Calculated properties

When a substitutional beryllium atom paired with a substitutional magnesium atom in diamond (C) (charge +1, spin 1/2, about Cs symmetry, nucleus: C with 3 C at 1.47 to 1.51 Å and 1 Mg at 2.06 Å, 2.84 Å from the atom with the most spin) is calculated with HSE06 hybrid DFT, the ¹³C Fermi contact term a is -13.4 MHz, the dipolar ¹³C hyperfine coupling constant T (A∥ = a_iso + 2T) is -18.7 MHz, the atomic spin population (Voronoi partitioning) is -0.168 electrons, the Ns↑ − Ns↓ in the atom's PAW sphere is -0.005 electrons and the l = 1 component of the spin population in the atom's PAW sphere is -0.103 electrons.

When an O vacancy in amorphous In-Ga-Zn oxide (In:Ga:Zn = 3:1:1) (mean over samples) is calculated with r2SCAN + transition-state theory (remark: a learned potential made the glass; not checked against measurements), the log₁₀ Dq (cm² s⁻¹), q = +2, at 100 °C is -19.0 and the log₁₀ Dq (cm² s⁻¹), q = +2, at 200 °C is -15.4.

When the reaction Ta-N + NH3 → Ta-NH2 + H-N of one molecule with one Ta-N bond in Ta₃N₅ in the amorphous state (one bond selected for low TS and product energies, r = 2.2 Å, CN(attacked Ta) = 6 N, CN(leaving N) = 3 Ta, angles to the bond at the leaving atom 94° and 172°) is calculated with PBE0-D3(BJ) on r2SCAN+rVV10 geometries (remark: a learned potential made the glass; the attacked bond doesn't fully break), the calculated Eg(Γ) at the transition state is 3.01 eV and the calculated HOMO–LUMO gap of the product cell at Γ is 3.02 eV.

We ran HISS on a phosphorus-site vacancy in zinc-blende GaP in F4̄3m (total magnetization (μB): 1 for q = 0, 0 for q = -1) (remark: one charge is never the lowest (negative U); one vibration describes it poorly; the carrier moves to other atoms on the way, and a lower barrier may exist; such barriers missed their lab check, and real ones can be far lower) and found that its Eb,p (classical, CC diagram, q = -1 before capture) is 1.38 eV and its activation barrier for capture of a hole at charge -1, Marcus model is 0.12 eV.

When Hf on La's site next to a vacancy of O in hexagonal La2O3 in P-3m1 (charge 0, spin 1/2, on the O site with 4 La at a mean 2.39 Å, about Cs symmetry, nucleus: La with 6 O at 2.37 to 2.79 Å, with the most spin, mean of 2 alike) is calculated with HSE06 hybrid DFT (remark: hardly checked against measurements for such a metal; this charge is never the stable one; the orbital term is left out, and may be large; the isotropic part lacks core polarization), the eigenvalue of the ¹³⁹La hyperfine interaction tensor with the smallest absolute value is 11.7 MHz, the lanthanum-139 principal hyperfine constant A2 (second largest in magnitude) is 28.4 MHz and the principal ¹³⁹La hyperfine coupling of largest magnitude is 31.2 MHz.

When the reaction SiCl4* → SiCl3* + Cl* on Si-terminated tetragonal MoSi2(112) precovered with 5.6 I per nm² (1.24 nm² cell) is calculated with harmonic transition-state theory on rev-vdW-DF2 (remark: this method missed its lab check on clean surfaces' barriers; the surface itself rearranges; the barrier may be too high, as the path starts above the reactants' lowest state; the layer rearranges into a higher form than its reference, and a lower one may exist; the search may have missed a lower arrangement of the layer; may be too fast, as any rise to the separated fragments isn't counted), the lg(k_fwd/s⁻¹) at 200 °C is -10.6, the lg(k_fwd/s⁻¹) at 300 °C is -6.6 and the lg(k_fwd/s⁻¹) at 400 °C is -3.9.

We ran DD-r2SCAN on Au on Si's site next to Se on Si's site in diamond cubic Si in Fd-3m (net spin 2 μB at charge +1 and 1 μB at charge 0) (remark: the spin is unsure) and found that its E(+1/0) - E_VBM is 0.51 eV and its E_CBM - E(+1/0) is 0.64 eV.

When a substitutional bismuth atom paired with a substitutional sulfur atom in diamond-cubic Ge in Fd3̄m (total magnetization (μB): 1 for q = 0, 0 for q = -1) is calculated with HSE06 hybrid DFT (remark: it has rearranged away from the named sites; one charge is never the lowest (negative U); the carrier changes its orbital on the way; from an extrapolated curve; such barriers missed their lab check, and real ones can be far lower), the height of the crossing point above the initial-state minimum in the configuration coordinate diagram, electron capture at q = 0 is 0.04 eV, the activation barrier for capture of an electron at charge 0, Marcus model is 0.03 eV and the activation barrier for capture of a hole at charge -1, Marcus model is 0.07 eV.

We ran r2SCAN meta-GGA on gold substituting for indium in cubic ordered In₀.₂₅Al₀.₇₅P in P4̄3m (alloy with an ordered atomic arrangement) (remark: this charge state isn't settled) and found that its nearest-neighbour Au–P distance, charge state 0 is 2.41 Å and its gold displacement from the lattice site in the 0 charge state is 0.13 Å.

We ran ωB97M-V/SMD//B3LYP-D4 on the aqueous cleavage of the Ge-Ge bond of Ge(OGeH3)3-GeH3 (a cluster model of germanium under its native oxide) by F⁻ (with 3 extra explicit water molecules and 1 M etchant, via an associative route) (remark: this method missed its lab check) and found that its electronic energy ΔE of the product complex referenced to the free reactants is -53.2 kJ/mol.

When SiH₃CH₃(a) → SiH₂CH₃(a) + H(a) on Si-terminated t-WSi₂(112) predosed to a coverage of 18.5 W atoms/nm² (simulation cell of 1.24 nm² in the surface plane) is calculated with optB88-vdW//rev-vdW-DF2 (remark: the same calculation in rev-vdW-DF2 missed its lab check on clean surfaces' barriers; an adsorbed state may be short-lived; the barrier may be far too high, as the path may not begin at the reactant's lowest pose; the layer is metastable; the barrier may be far too high, as the top wasn't joined to the reactant; no saddle, as the path falls straight to the products), the proposed-path peak energy vs. separately adsorbed products is 1.63 eV.

We ran HISS on a gallium-on-zinc antisite paired with an indium-site vacancy in monoclinic InGaZnO₄ in P2/m (with an ordered cation distribution, In sublattice site surrounded by 6 O at 2.19 Å on average, net spin moment 1 μB when the charge is -1 and 0 μB when it is -2) (remark: this method missed its lab check) and found that its E(-1/-2) - E_VBM is 1.87 eV and its E_CBM - E(-1/-2) is 2.18 eV.

When a Ga atom (bonded to 4 O; 3.56 Å from the defect) at an O vacancy holding one H (charge -1; as H on metal; the missing O was bonded to 1 In and 2 Ga; nearest metals Ga at 1.8 Å, In at 2.1 Å, Ga at 2.1 Å, Ga at 3.4 Å and Ga at 3.6 Å) in amorphous In-Ga-O with In:Ga = 1:5 is calculated with r2SCAN meta-GGA (remark: not checked against measurements; a learned potential made the glass; metals trap two of the electrons, and in HSE06 such forms are almost never as stable as charge +1; without the cell's charged background, about 0.2 eV higher per unit of positive charge; with the core hole its sign may differ), the initial-state Ga 1s core-level binding energy shift relative to the Ga average in the defect-free film is 0.28 eV and the initial-state Ga 1s core-level binding energy shift relative to the same atom in the defect-free structure is 0.32 eV.

When an O atom (bonded to 1 Al at 1.79 Å, 2 Zn at 1.93 to 1.97 Å and 1 Mg at 2.17 Å; bonded to the added Mg; 0.5 Å into the amorphous InGaZn4O7 from the interface) at Mg on Zn's site with added H (charge +1; 2.2 Å into the amorphous InGaZn4O7 from the interface) in a stack of a-Al₂O₃/a-InGaZn₄O₇ stack is calculated with PBEsol ΔSCF on HSE06 geometries (remark: atoms' shifts narrowly missed their lab check; one small model of the interface), the ΔEB(O 1s) relative to the same atom in the defect-free system is 0.42 eV, the initial-state part of the defect-induced O 1s BE shift (same atom, with vs. without the defect) is 0.27 eV and the final-state term of ΔEB(O 1s) relative to the same atom in the defect-free model is 0.15 eV.

When the gas-phase ligand exchange CuI + Al(C2H5)3 → Cu(C2H5) + Al(C2H5)2I is calculated with collision-limit rate theory on r2SCAN-D4//ωB97X-D3(BJ) (remark: not checked against measurements; no saddle was found, and the real rate may be far lower; the pair may be trapped as a complex), the upper bound on log10(k∞/cm³ molecule⁻¹ s⁻¹) at 100 °C is -9.7, the upper bound on log10(k∞/cm³ molecule⁻¹ s⁻¹) at 200 °C is -9.6, the upper bound on log10(k∞/cm³ molecule⁻¹ s⁻¹) at 300 °C is -9.6 and the upper bound on log10(k∞/cm³ molecule⁻¹ s⁻¹) at 400 °C is -9.5.

When carbon substituting for oxygen paired with sulfur substituting for oxygen in alpha-quartz SiO₂ (lowest-energy configuration for each charge state) is calculated with DD-r2SCAN (remark: not checked against measurements), the E(+1/0) - E_VBM is 5.42 eV, the rate of change with pressure of ET − EV for the (+1/0) level is 52 meV/GPa and the rate of change with pressure of EC − ET for the (+1/0) level is 77 meV/GPa.